r2SCAN+U predicts that Ba$_{4}$Ag$_{2}$O$_{7}$ [P2$_{1}$/c] has a r2SCAN+U phonon thermal conductivity in the a direction at room temperature from Boltzmann transport theory of 1.98 W/(m·K), a r2SCAN+U phonon thermal conductivity in the b direction at room temperature from the Boltzmann transport equation of 1.51 W/(m·K), a κ$_{ph}$ ∥ c (300 K, BTE, r2SCAN with Hubbard U) of 1.55 W/(m·K), a r2SCAN+U Boltzmann-transport lattice thermal conductivity κ$_{l}$ along the highest-κ direction at room temperature of 2.05 W/(m·K), a phonon mean free path at 50% cumulative lattice thermal conductivity at room temperature (BTE, r2SCAN+U) of 22.5 nm and a r2SCAN+U BTE mean phonon thermal conductivity at room temperature neglecting phonon-isotope scattering of 1.71 W/(m·K).